First-principles data

Compound, Space group, Functional, Result
double perovskite IrFeSr₂O₆, "C2/m, no. 12", r2SCAN+U, mean Bader basin volume (Sr) 15.6 Å³; mean Bader basin volume (Fe) 7.3 Å³; mean Bader basin volume (Ir) 10.8 Å³; mean Bader basin volume (O) 12.1 Å³
GdAuZn2, Cmcm, r2SCAN, mean Bader basin volume (Gd) 18.0 Å³; mean Bader basin volume (Au) 25.2 Å³; mean Bader basin volume (Zn) 16.5 Å³
monoclinic CaCrO₅As, "C2/c, no. 15", r2SCAN+U, mean Bader basin volume (Ca) 11.9 Å³; mean Bader basin volume (Cr) 7.8 Å³; mean Bader basin volume (As) 7.5 Å³; mean Bader basin volume (O) 13.6 Å³
tetragonal AlIn₂As₃, "I4̄m2, no. 119", r2SCAN+rVV10, mean Bader basin volume (In) 22.8 Å³; mean Bader basin volume (Al) 7.9 Å³; mean Bader basin volume (As) 34.5 Å³
tetragonal ordered BaAg₂Ga₁.₅Al₀.₅, "P4̄m2, no. 115", r2SCAN, mean Bader basin volume (Ba) 26.7 Å³; mean Bader basin volume (Ag) 25.4 Å³; mean Bader basin volume (Ga) 21.1 Å³; mean Bader basin volume (Al) 16.8 Å³
cubic Rh₁₂Zr₄P, "Im3̄m, no. 229", r2SCAN, mean Bader basin volume (Zr) 12.4 Å³; mean Bader basin volume (Rh) 16.6 Å³; mean Bader basin volume (P) 9.8 Å³
monoclinic Pt₄La₃Ge₆, "P2₁/m, no. 11", r2SCAN, mean Bader basin volume (La) 21.2 Å³; mean Bader basin volume (Pt) 23.4 Å³; mean Bader basin volume (Ge) 17.8 Å³
orthorhombic RuCa₃, "Pnma, no. 62", r2SCAN, mean Bader basin volume (Ca) 18.5 Å³; mean Bader basin volume (Ru) 59.3 Å³
monoclinic C₄H₁₂AgCsN₂O₈S₄, "C2/c, no. 15", r2SCAN+rVV10, mean Bader basin volume (Cs) 36.2 Å³; mean Bader basin volume (Ag) 23.8 Å³; mean Bader basin volume (C) 10.7 Å³; mean Bader basin volume (O) 17.8 Å³; mean Bader basin volume (N) 14.0 Å³; mean Bader basin volume (H) 5.7 Å³
tetragonal Zn₃CuPd₂, "P4/mmm, no. 123", r2SCAN, mean Bader basin volume (Pd) 16.6 Å³; mean Bader basin volume (Cu) 12.8 Å³; mean Bader basin volume (Zn) 11.5 Å³
hexagonal Bi₂RuHf₆, "P6̄2m, no. 189", r2SCAN, mean Bader basin volume (Hf) 18.1 Å³; mean Bader basin volume (Ru) 25.7 Å³; mean Bader basin volume (Bi) 30.9 Å³
triclinic Mo₂O₁₃P₃, "P1̄, no. 2", r2SCAN+U, mean Bader basin volume (Mo) 9.3 Å³; mean Bader basin volume (P) 2.8 Å³; mean Bader basin volume (O) 16.2 Å³
orthorhombic Sr₂BaNa₃Sb₃, "Amm2, no. 38", r2SCAN+rVV10, mean Bader basin volume (Na) 10.7 Å³; mean Bader basin volume (Ba) 31.4 Å³; mean Bader basin volume (Sr) 23.2 Å³; mean Bader basin volume (Sb) 61.2 Å³
tetragonal TaCu₂LaRa₂O₈, "P4/mmm, no. 123", r2SCAN+U, mean Bader basin volume (Ra) 24.4 Å³; mean Bader basin volume (La) 17.2 Å³; mean Bader basin volume (Cu) 10.6 Å³; mean Bader basin volume (Ta) 8.8 Å³; mean Bader basin volume (O) 12.7 Å³
YZnF5, C2/c, r2SCAN, mean Bader basin volume (Y) 12.2 Å³; mean Bader basin volume (Zn) 8.7 Å³; mean Bader basin volume (F) 15.9 Å³
hexagonal WBa₃N₃, "P6₃/m, no. 176", r2SCAN+rVV10, mean Bader basin volume (Ba) 29.1 Å³; mean Bader basin volume (W) 21.3 Å³; mean Bader basin volume (N) 18.4 Å³
orthorhombic Rh₅TaTi₂, "Pbam, no. 55", r2SCAN, mean Bader basin volume (Ti) 9.2 Å³; mean Bader basin volume (Ta) 12.4 Å³; mean Bader basin volume (Rh) 17.5 Å³
hexagonal AlHf₄C₂S, "P6̄m2, no. 187", r2SCAN, mean Bader basin volume (Hf) 13.3 Å³; mean Bader basin volume (Al) 24.5 Å³; mean Bader basin volume (C) 14.1 Å³; mean Bader basin volume (S) 20.0 Å³
monoclinic HgYbK₂F₆, "C2, no. 5", r2SCAN, mean Bader basin volume (K) 20.6 Å³; mean Bader basin volume (Yb) 12.5 Å³; mean Bader basin volume (Hg) 26.1 Å³; mean Bader basin volume (F) 17.0 Å³
TiOF, Pmmn, r2SCAN+U+rVV10, mean Bader basin volume (Ti) 8.4 Å³; mean Bader basin volume (O) 12.3 Å³; mean Bader basin volume (F) 13.1 Å³
monoclinic NiCo₂La₂, "C2/m, no. 12", r2SCAN, mean Bader basin volume (La) 22.5 Å³; mean Bader basin volume (Ni) 18.1 Å³; mean Bader basin volume (Co) 17.4 Å³
tetragonal Ru₂Sc₃Y, "P4/mmm, no. 123", r2SCAN, mean Bader basin volume (Y) 32.6 Å³; mean Bader basin volume (Sc) 12.3 Å³; mean Bader basin volume (Ru) 26.8 Å³
rhombohedral AmRaO₃, "R3̄c, no. 167", r2SCAN, mean Bader basin volume (Ra) 27.1 Å³; mean Bader basin volume (Am) 15.4 Å³; mean Bader basin volume (O) 14.6 Å³
cubic GaFe₆La₁₂, "Im3̄, no. 204", r2SCAN, mean Bader basin volume (La) 29.0 Å³; mean Bader basin volume (Fe) 24.1 Å³; mean Bader basin volume (Ga) 40.7 Å³